{"compound": "a-SiO2 model A with Ca migrating along O-Si(IV)-O around site 40 (Si-O-Si = 128° and 128°, charge state +2)", "method": "HSE06 (CP2K, on relaxed structures, mesh: 1)", "E_form vs. the atom in crystalline Si and a host of equal charge [eV]": -13.9, "hop reaction energy (E_FS − E_IS) [eV]": -0.048}
{"compound": "Li jump (charge state +1) along the O-Si⁴⁺-O unit at site 22, with Si-O-Si bond angles of 150° and 152°, in model B of the SiO2/Si(001) interface", "method": "PET-MAD (a learned potential)", "E_form vs. the atom in crystalline Si and a host of equal charge [eV]": -0.7, "diffusion barrier [eV]": 0.168}